First-principles data

Formula  Space group  Case  Theory  Remark  Result
TiHfCN  R-3m  neutral C interstitial, 32-atom cell  DFT (PBEsol)  -  largest atomic shift in the host crystal 0.671 Å
GaAlS3 (gallium aluminum sulfide)  Cm  (010) slab, 3.6 Å film  PBE+D3(BJ)  doubtful: it includes the strain energy of another functional's geometry  E_surf 0.56 J/m^2
LaAlSe3 (lanthanum aluminum selenide)  R3c  -  DFT (PBE)  -  calculated band gap 2.24 eV
ZrTi2C3 (zirconium titanium carbide)  P-3m1  (10-10) slab, 5.5 Å film  DFT (PBE)  -  E_surf 3.81 J/m^2
MgSc2Al intermetallic  Fm-3m  -  DFT (PBEsol)  -  V/N 20.2 Å^3/atom
TiPdSi2 (titanium palladium silicide)  Pmn21  (100) slab, 9.8 Å film  DFT (PBE)  doubtful: it includes the strain energy of another functional's geometry  E_surf 1.02 J/m^2
PbSn2SSe2  P3m1  indium atom occupying a lead lattice site (InPb), 1 in 4  AM05  doubtful: it includes the strain energy of another functional's geometry  substitution energy 0.36 eV
Li3As (lithium arsenide)  Fm-3m  (110) slab, 6.5 Å film  PBE+D3(BJ)  doubtful: it includes the strain energy of another functional's geometry  E_surf 1.05 J/m^2
ordered Ta0.5Nb0.5N (100) surface  Imm2  10.1 Å film  LAK  -  WF 4.78 eV
Ta2C (tantalum carbide)  R-3m  (11-20) slab, 7.7 Å film  DFT (PBE)  doubtful: it includes the strain energy of another functional's geometry  E_surf 3.51 J/m^2
rock-salt NaH (110) surface  -  8.5 Å film  DFT (r2SCAN)  -  E_surf 0.53 J/m^2
MgAg2Al intermetallic  Fm-3m  -  DFT (PBE)  -  V/N 17.3 Å^3/atom
CuAu-I ordered In0.5Ga0.5As  -  neutral lithium interstitial (Li_i), 32-atom cell, from the pure elements  PET-OMat-S (machine-learned potential)  -  ΔEf -0.52 eV
LaCo2Ge (lanthanum cobalt germanide)  R-3m  (11-20) slab, 6.1 Å film  SevenNet-0 (machine-learned potential)  -  E_surf 1.24 J/m^2
Zn2GaAl3O8 (zinc gallium aluminum oxide)  Cm  neutral missing zinc atom (VZn) (site 2 of 2), 28-atom cell  DFT-LDA  -  M_tot per cell 2 Bohr magnetons; maximum site-projected spin moment 0.378 Bohr magnetons
TiNiAl4 intermetallic  Amm2  -  DFT (PBE)  doubtful: it includes the strain energy of another functional's geometry  heat of formation -0.37 eV atom⁻¹